Calculated properties

| Formula | Symmetry | System | Method | Result |
|---|---|---|---|---|
| Rb2KI3Br6 | #12 | - | HSE06 | ΔEf -1.0 eV/atom |
| NpBr3 (neptunium tribromide) | #176 | +1.6% biaxial strain in the (0001) plane | r2SCAN | magnetic moment 1.0 μ_B/atom |
| SrZrN2 | #122 | at 1.5 GPa | r2SCAN-L | directionally averaged hole effective mass (harmonic mean) 1.160 m0 |
| MoC (molybdenum monocarbide) | #187 | on the lattice of VC | LDA | electronic density of states near the Fermi level (within about 0.2 eV) 0.186 states/eV per atom; mean Fermi speed 6.928 10⁵ m/s |